Calculated properties

Task: estimate the r2SCAN+rVV10 result for α-PbO2-type TiO2 with 1 Y for Ti and 1 P for Ti in 16 formula units (lowest arrangement found, stress-free, space group P1) (remark: not checked against measurements; the α-PbO2-type cell is partly reconstructed; the α-PbO2-type cell's phonons weren't tested).
Answer: mean bond distance around Y 2.248 Å, effective coordination number (ECoN) of Y 6.1, mean bond distance around Ti 1.931 Å, effective coordination number (ECoN) of Ti 5.3, mean bond distance around P 1.556 Å and effective coordination number (ECoN) of P 4